First-principles data

According to r2SCAN meta-GGA, tetragonal Sc3MgZr2 in P4/mmm has a reflectance (450 nm) of 51 %, a reflectance (550 nm) of 55 %, a reflectance (633 nm) of 57 % and a reflectance (650 nm) of 57 %.

At the r2SCAN+rVV10 level, tetragonal LaAc4S5 in I4/m shows a nearest neighbours (La–S) of 2.98 Å and a nearest neighbours (Ac–S) of 3.01 Å.

At the r2SCAN meta-GGA level, trigonal HgCdZnF6 in P-31c shows an electrons per atom (filled shells, F 2p) of 5.8 and a band centre from the valence band top (filled shells, F 2p) of -2.34 eV.

At the r2SCAN meta-GGA level, Y2ScRh4Ge3 in P-4m2 shows a states at the Fermi level of 0.50 per eV per atom.

According to r2SCAN meta-GGA, tetragonal ordered Ba0.5Ca0.5Au in P4/mmm has a mean Bader charge (Ba) of 1.19 e, a mean Bader charge (Ca) of 1.40 e and a mean Bader charge (Au) of -1.30 e.

According to r2SCAN meta-GGA, LiMgAlF6 in P321 has a mean Bader basin volume (Li) of 2.9 Å³, a mean Bader basin volume (Mg) of 4.6 Å³, a mean Bader basin volume (Al) of 3.0 Å³ and a mean Bader basin volume (F) of 13.2 Å³.

At the r2SCAN meta-GGA level, SbOCl in P21/c shows an electron density of states mass of 3.5 m_e, an effective density of conduction states at 300 K of 1.6e+20 per cm³, a distance to the next conduction band of 0.00 eV, a hole mass of 3.0 m_e, a hole density of states mass of 4.1 m_e and an effective density of valence states at 300 K of 2.1e+20 per cm³.

At the r2SCAN+rVV10 level, orthorhombic Rb2RhS2 in Immm shows an electron effective mass of 1.60 m_e.

According to r2SCAN meta-GGA, rhombohedral Fr4KLiGa2F12 in R-3m has an electron density of states mass of 0.42 m_e, an effective density of conduction states at 300 K of 6.7e+18 per cm³, a distance to the next conduction band of 1.65 eV, a hole mass of 31 m_e, a hole density of states mass of 26 m_e and an effective density of valence states at 300 K of 3.4e+21 per cm³.

At the r2SCAN+U level, Sr2LaV3O9 in C2/m shows an elastic constant (C44) of 103 GPa, an elastic constant (C55) of 109 GPa, an elastic constant (C66) of 107 GPa, an elastic constant (C15) of 6.4 GPa, an elastic constant (C25) of 7.4 GPa and an elastic constant (C35) of 3.3 GPa.

At the r2SCAN meta-GGA level, monoclinic Sc5Cu2Ga5 in C2/m shows a field gradient Vzz (Cu) of -1.20 ×10²¹ V/m², a field gradient's asymmetry (Cu) of 0.25, a quadrupole coupling size (Cu) of 6.38 MHz and a highest NQR line (Cu) of 3.22 MHz.

According to r2SCAN+U, triclinic LiMn2GeO6 in P1 has an energy above hull of 43 meV/atom and a density of 4.98 g/cm³.

At the r2SCAN+U level, monoclinic Fe2Al9Si4O24 in C2/m shows a bulk over shear modulus of 1.69, a longitudinal sound speed of 9.56 km/s, a transverse sound speed of 5.50 km/s, a mean sound speed of 6.11 km/s, a Debye temperature of 863 K and a minimum lattice thermal conductivity of 2.6 W/(m K).

According to r2SCAN meta-GGA, tetragonal GdRu2Si2 in I4/mmm has an electrons per atom (filled shells, Si 3p) of 2.7 and a band centre from the Fermi level (filled shells, Si 3p) of -3.51 eV.

According to r2SCAN meta-GGA, trigonal Nb3V8Al in P3m1 has a states at the Fermi level per eV per atom of its element (Nb 4d) of 0.81, a states at the Fermi level per eV per atom of its element (V 3d) of 1.11 and a states at the Fermi level per eV per atom of its element (Al 3p) of 0.21.

At the r2SCAN meta-GGA level, tetragonal Ca2PdPt3Sb4 in P-4m2 shows a plasma frequency of 4.05 eV, a rms Fermi velocity of 5.90 ×10⁵ m/s, a resistivity times mean free path of 19.3 ×10⁻¹⁶ Ω m², a lowest plasma frequency of 3.55 eV, a highest plasma frequency of 4.28 eV and a resistivity times mean free path along best axis of 17.1 ×10⁻¹⁶ Ω m².